Within GGA-PBEsol, a copper substitutional on nickel (next to 4 Fe, 5 Ni and 3 Pt) in Fe3Co2Pt3Ni4 [Pm, monoclinic] (1/8 substitution) is found to have a cell parameter a of 5.167 Å, a b-axis lattice constant of 3.610 Å, a unit cell dimension c of 8.149 Å, a doped-site bond distance d_avg, averaged over the 12 nearest neighbours of 2.577 Å and a volume change per atom of 0.355 %.
Within r²SCAN, Sr substituting for Mg in MgCo2P2 [I4/mmm] (1 in 5) is found to have a cell parameter a of 3.815 Å, a unit cell dimension c of 9.059 Å, a doped-site bond distance d_avg, averaged over the 16 nearest neighbours of 2.978 Å and a volume change per atom of 5.325 %.
HfZr3CN2 [C2, monoclinic] was studied in r²SCAN, where its cell parameter a equals 6.481 Å, its b-axis lattice constant equals 9.341 Å, its unit cell dimension c equals 4.584 Å, its density equals 8.321 g cm⁻³, its mean NN distance equals 2.250 Å and its mean C–neighbor distance (6 nearest neighbors) equals 2.310 Å.
Within r²SCAN, Mg3Pt4Zn [Fmmm, orthorhombic] is found to have a cell parameter a of 5.866 Å, a b-axis lattice constant of 5.869 Å, a unit cell dimension c of 14.00 Å, a density of 12.66 g cm⁻³, a mean NN distance of 2.703 Å and a mean Zn–neighbor distance (12 nearest neighbors) of 2.772 Å.
A mercury substitutional on aluminum (site 2 of 6) in YInAl6N8 [Pm, monoclinic] (1/12 substitution) was studied in r²SCAN, where its cell parameter a equals 5.596 Å, its b-axis lattice constant equals 3.265 Å, its unit cell dimension c equals 10.70 Å, its doped-site bond distance d_avg, averaged over the 4 nearest neighbours equals 2.230 Å and its volume change per atom equals 2.963 %.
Fe substituting for Ge in α-GeTe [R3m] (6.25% Fe) was studied in r²SCAN, where its cell parameter a equals 4.178 Å, its unit cell dimension c equals 10.98 Å, its doped-site bond distance d_avg, averaged over the 6 nearest neighbours equals 2.953 Å and its volume change per atom equals -1.268 %.
Ba2Rh2Zn [R-3m, rhombohedral] was studied in r²SCAN, where its cell parameter a equals 4.511 Å, its unit cell dimension c equals 28.24 Å, its density equals 5.463 g cm⁻³, its mean NN distance equals 2.668 Å and its shortest interatomic distance equals 2.612 Å.
Within HSE, In3Al2P2As3 [Cm, monoclinic] is found to have a cell parameter a of 7.154 Å, a b-axis lattice constant of 4.131 Å, a unit cell dimension c of 17.09 Å, a density of 4.548 g cm⁻³, a mean NN distance of 2.497 Å and a mean Al–neighbor distance (4 nearest neighbors) of 2.479 Å.
Ti5Ga2C3 [R-3m, rhombohedral] was studied in r²SCAN, where its cell parameter a equals 3.074 Å and its unit cell dimension c equals 47.39 Å.
Within r²SCAN, half-Heusler TiIrAs [F-43m] is found to have a cell parameter a of 5.901 Å.
Within r²SCAN, Cd substituting for Ta in D022 TaPd3 [I4/mmm] (1 in 9) is found to have a cell parameter a of 3.913 Å, a unit cell dimension c of 7.974 Å, a doped-site bond distance d_avg, averaged over the 12 nearest neighbours of 2.839 Å and a volume change per atom of 0.552 %.
A chromium substitutional on nickel in O1-nickel dioxide (1/9 substitution) was studied in r2SCAN+D3(BJ), where its cell parameter a equals 2.785 Å, its unit cell dimension c equals 4.404 Å, its doped-site bond distance d_avg, averaged over the 6 nearest neighbours equals 1.895 Å and its volume change per atom equals 1.091 %.
In the lab, SrAg2GeS4 (tetragonal, I-42m) shows a density of 4.688 g/cm³ (calculated from X-ray cell). Within HSE, SrAg2GeS4 [I222] is found to have a cell parameter a of 6.797 Å, a b-axis lattice constant of 6.961 Å, a unit cell dimension c of 7.713 Å, a density of 4.589 g cm⁻³, a mean NN distance of 2.405 Å and a mean Sr–neighbor distance (8 nearest neighbors) of 3.233 Å.
A manganese substitutional on ruthenium (14-fold site) in Ru2PtNiAl4 [P4mm, tetragonal] (1/8 substitution) was studied in r²SCAN, where its cell parameter a equals 3.020 Å, its unit cell dimension c equals 11.59 Å, its doped-site bond distance d_avg, averaged over the 14 nearest neighbours equals 2.780 Å and its volume change per atom equals 0.295 %.
IrCo4Al5 [Cmmm, orthorhombic] was studied in r²SCAN, where its cell parameter a equals 4.051 Å, its b-axis lattice constant equals 20.19 Å, its unit cell dimension c equals 2.879 Å, its density equals 7.940 g cm⁻³, its mean NN distance equals 2.447 Å and its shortest interatomic distance equals 2.424 Å.
IrNi5CuAu [Immm, orthorhombic] was studied in GGA-PBEsol, where its cell parameter a equals 5.103 Å, its b-axis lattice constant equals 5.236 Å, its unit cell dimension c equals 7.111 Å, its density equals 13.04 g cm⁻³, its mean NN distance equals 2.550 Å and its mean Cu–neighbor distance (12 nearest neighbors) equals 2.561 Å.
Sb substituting for S (next to 1 Pt and 2 Zr) in ZrPt2S2Se4 [Cm] (12.5% Sb) was studied in r2SCAN+D3(BJ), where its cell parameter a equals 18.51 Å, its b-axis lattice constant equals 3.684 Å, its unit cell dimension c equals 5.808 Å, its doped-site bond distance d_avg, averaged over the 3 nearest neighbours equals 2.939 Å and its volume change per atom equals 0.584 %.
In the lab, MnCo2Si (Fm-3m) shows a = 5.67 Å (L21). Within r²SCAN, Heusler MnCo2Si [Fm-3m] is found to have a cell parameter a of 5.584 Å.
Within r²SCAN, Mg substituting for Sc (site 2 of 3) in Sc5Si6 [P2/m] (1 in 20) is found to have a cell parameter a of 3.699 Å, a b-axis lattice constant of 3.941 Å, a unit cell dimension c of 13.54 Å, a doped-site bond distance d_avg, averaged over the 7 nearest neighbours of 2.814 Å and a volume change per atom of 0.047 %.
Within r²SCAN, Ni substituting for Rh in C15 LuRh2 [Fd-3m] (1 in 16) is found to have a cell parameter a of 7.391 Å, a doped-site bond distance d_avg, averaged over the 6 nearest neighbours of 2.553 Å and a volume change per atom of -0.971 %.
As measured, TaP (tetragonal, I41md) has a density of 11.15 g/cm³. Within r²SCAN, TaP (tantalum phosphide) [P21/m, monoclinic] (remark: doubtful: the differences between the cells may be largely numerical noise or rounding) is found to have a cell parameter a of 3.199 Å, a unit cell dimension c of 4.746 Å, a density of 11.33 g cm⁻³ and a mean Ta–neighbor distance (7 nearest neighbors) of 2.622 Å.
Within r²SCAN, MgCdZnSe3 [Imm2, orthorhombic] is found to have a cell parameter a of 4.167 Å, a b-axis lattice constant of 4.173 Å and a unit cell dimension c of 17.85 Å.
Within HSE, CsAlC2O6 [R-3, rhombohedral] is found to have a cell parameter a of 4.731 Å and a unit cell dimension c of 20.45 Å.
A nitrogen substitutional on sulfur (site 2 of 3) in Zr2TiS6 [P-3m1, trigonal] (1/24 substitution) was studied in r2SCAN+D3(BJ), where its cell parameter a equals 3.578 Å, its unit cell dimension c equals 17.15 Å, its doped-site bond distance d_avg, averaged over the 3 nearest neighbours equals 2.063 Å and its volume change per atom equals -2.004 %.
Sc6Zn7 [R-3m, rhombohedral] was studied in GGA-PBEsol, where its cell parameter a equals 5.258 Å, its unit cell dimension c equals 28.69 Å, its density equals 5.275 g cm⁻³, its mean NN distance equals 2.765 Å and its mean Sc–neighbor distance (14 nearest neighbors) equals 3.109 Å.
Measurements on CuAsSe (Pbcn) find a density of 5.5 g/cm³ (single crystal, measured density). Within r²SCAN, CuAsSe [Pnma] is found to have a cell parameter a of 11.74 Å, a b-axis lattice constant of 3.931 Å, a unit cell dimension c of 5.571 Å, a density of 5.617 g cm⁻³, a mean NN distance of 2.364 Å and a shortest interatomic distance of 2.349 Å.
Hf2NbSb [P4/mmm, tetragonal] was studied in r²SCAN, where its cell parameter a equals 3.635 Å and its unit cell dimension c equals 6.247 Å.
A (10-10) film of MgScCu2 (about 11 Å thick (on the ordered crystal's own axes)) was studied in GGA-PBEsol, where its cell parameter a equals 4.382 Å, its b-axis lattice constant equals 7.814 Å, its mean NN distance equals 2.522 Å and its out-of-plane distance between the outermost atoms equals 9.676 Å.
Ru substituting for Rh in Rh [Fm-3m] (1 in 27) was studied in r²SCAN, where its cell parameter a equals 3.799 Å, its doped-site bond distance d_avg, averaged over the 12 nearest neighbours equals 2.666 Å and its volume change per atom equals -0.071 %.
Na4InBr5 [I4/m, tetragonal] was studied in HSE, where its cell parameter a equals 9.724 Å, its unit cell dimension c equals 6.221 Å, its density equals 3.424 g cm⁻³, its mean NN distance equals 2.968 Å and its shortest interatomic distance equals 2.933 Å.
An aluminum substitutional on cadmium (site 3 of 4) in Cd4ZnSeTe4 [Cm, monoclinic] (8.33% Al-doped) was studied in r²SCAN, where its cell parameter a equals 14.87 Å, its b-axis lattice constant equals 4.526 Å, its unit cell dimension c equals 11.04 Å, its doped-site bond distance d_avg, averaged over the 4 nearest neighbours equals 2.662 Å and its volume change per atom equals 0.120 %.
Within HSE, a bromine substitutional on oxygen in spinel magnesium orthogermanate (1/32 substitution) is found to have a cell parameter a of 8.343 Å, a mean distance between the dopant and the closest atom of 2.474 Å and a volume change per atom of 3.512 %.